First-principles data

1. sinoite (Si2N2O), vacancy–B defect pair (V_{O}–B_{Si}), charge +1: r2SCAN meta-GGA (remark: such values missed their lab check; the frozen core may make Si's shifts 10 to 20% too large) initial-state Si 2p BE shift vs. pristine bulk (one atom, 2.9 Å from defect center) 0.52 eV, initial-state Si 2p core-level binding-energy shift relative to the perfect crystal (single atom 3.0 Å from the defect center, lower value of the 2 inequivalent sites at that distance) 0.43 eV, initial-state Si 2p core-level shift (CLS, binding-energy scale) from pristine bulk for one atom in the shell 3.0 Å from the defect center, higher in value of the shell's 2 site classes 0.49 eV, initial-state Si 2p BE shift vs. pristine bulk (one atom, 3.1 Å from defect center) 0.45 eV, initial-state Si 2p core-level binding-energy shift relative to the perfect crystal (single atom 3.2 Å from the defect center, lower value of the 2 inequivalent sites at that distance) 0.34 eV, initial-state Si 2p core-level shift (CLS, binding-energy scale) from pristine bulk for one atom in the shell 3.2 Å from the defect center, higher in value of the shell's 2 site classes 1.41 eV
2. gas-phase reaction SiMe3(NMe2) → SiHMe3 + MeN=CH2: ωB97M(2)//PBE0-D3(BJ) (remark: not checked against measurements) ΔH_rxn at 298 K 148.1 kJ/mol
3. Rh (space group Fm-3m), Rh vacancy: LAK + defect scattering theory specific residual resistivity (dilute limit) 3.38 μΩ cm per at.%
4. amorphous In-Zn oxide (In:Zn = 1:2), O atom (bonded to 3 In and 1 Zn; 2.87 Å from the defect) at an O vacancy holding one H (charge +1; as H on metal; the missing O was bonded to 2 In and 2 Zn; nearest metals Zn at 1.9 Å, In at 2.1 Å, In at 2.3 Å, Zn at 2.9 Å and Zn at 3.5 Å): r2SCAN meta-GGA (remark: not checked against measurements; a learned potential made the glass; without the cell's charged background, about 0.2 eV higher per unit of positive charge; with the core hole its sign may differ) initial-state O 1s binding energy relative to the average for oxygen in the defect-free film 0.05 eV, O 1s BE shift (initial state only, same atom, defective minus pristine) 0.14 eV
5. ZrO2 in the tetragonal P42/nmc phase with 6.25% lutetium and 6.25% tantalum substitution on the cation sublattice, stress-free, one quasi-random Zr28Lu2Ta2O64 cell: r2SCAN meta-GGA (remark: the same calculation in r2SCAN+rVV10 missed its lab check) energy referenced to the polar Pca21 structure 26.3 meV per formula unit
6. Sc-doped wurtzite GaN with Sc on 45.8% of cation sites, stress-free, one quasi-random Ga26Sc22N48 cell, single domain: DFT-LDA (remark: not checked against measurements) C11 274 GPa, C12 152 GPa, C13 135 GPa, C33 174 GPa, C44 76 GPa
7. sulfur adatom on platinum (111): r2SCAN+rVV10 (remark: this method missed its lab check on barriers; the program warned about an electronic state) lowest-barrier direction's hop activation energy 0.764 eV
8. decomposition of surface-bound Si2 to 2 surface-bound silicon atoms on the Ru(10-15) facet: rev-vdW-DF2 breaking Si–Si bond length in the transition state 4.06 Å, magnitude of the TS imaginary frequency with the slab atoms held fixed 93 cm⁻¹, total net Bader charge of the adsorbed species in the TS geometry 0.61 e, ΔZPE‡ (forward) -0.01 eV
9. adsorbate-free Co(0001), band of the up-and-down vibration of H bonded to three Co (one mode per cell) at the reacting site after the step EtSH → SEt* + H* (EtSH dissociates at a bond to H), 0.8 nm² cell: r2SCAN+rVV10 (remark: such values missed their lab check in r2SCAN+rVV10; the product may have lower forms) harmonic frequency 1196 cm⁻¹, harmonic frequency with H replaced by D 850 cm⁻¹
10. near-interface interstitial H atom in the pseudomorphic Al0.5Ga0.5N-on-GaN(0001) stack, 5.3 Å into the GaN from interface 1, the Ga face, (0001), of GaN against Al0.5Ga0.5N, bonded to 1 N at charge +1, bonded to 3 Ga at charge -1: HISS (remark: one site in one model; the same calculation in HSE06 missed its lab check) effective electron correlation energy, U_eff, of the defect in charge state 0 -1.92 eV
11. transfer of one hydrogen atom from AlH(CH3)2* to the surface, leaving Al(CH3)2*, on NiAl(110) (Al/Ni-terminated, 8.5 preadsorbed CO/nm²), 0.94 nm² cell: optB88-vdW//rev-vdW-DF2 (remark: the same calculation in rev-vdW-DF2 missed its lab check on clean surfaces' barriers; the products may have a lower form, or attract) reverse activation barrier from the separately adsorbed products 0.47 eV
12. clean (0001) face of Al2O3 in the alpha phase, intact adsorbed EtCOOH, coverage 0.73 per nm²: r2SCAN on r2SCAN+rVV10 geometries (remark: at best metastable, as a reacted form is lower) vacuum level (VL) shift due to the adsorbate, referenced to the adsorbate-free surface -0.84 eV
13. C (space group Fd-3m), B-vacancy complex (V_{C}–B_{C}), charge +1, atom: B with 3 C at 1.54 Å, part of the defect: r2SCAN ΔSCF (remark: such values missed their lab check, which had only other elements) initial-state component of the B 1s XPS chemical shift, referenced to boron substituting for carbon in the -1 charge state 3.65 eV
14. gas-phase dissociative ionization e⁻ + MoCpBr → MoCp⁺ + Br + 2 e⁻: r2SCAN-D4//ωB97X-D3(BJ) (remark: not checked against measurements) thermodynamic threshold (T = 0 K) 10.60 eV
15. cubic BAs, interstitial N, charge +1, no free-carrier scattering, 1e20 defects/cm³: PBEsol (partly with r2SCAN force constants) + T-matrix and Boltzmann transport (remark: the same calculation in r2SCAN missed its lab check on dopants that give free carriers; from a small supercell, whose images affect the defect strongly; rough, as an atom is too loosely held to be harmonic; rough, as its distortion may be an artifact of one k-point) mean defect-induced phonon scattering rate at 1.5 THz 1.3 ns⁻¹, mean defect-induced phonon scattering rate at 2 THz 5.8 ns⁻¹, mean defect-induced phonon scattering rate at 3 THz 140 ns⁻¹, mean defect-induced phonon scattering rate at 4 THz 89 ns⁻¹, mean defect-induced phonon scattering rate at 6 THz 47 ns⁻¹, mean defect-induced phonon scattering rate at 8 THz 44 ns⁻¹
16. Te_Se in free-standing monolayer InSe: rev-vdW-DF2 (remark: not checked against measurements) E_f^0 referenced to solid tellurium and solid selenium 0.43 eV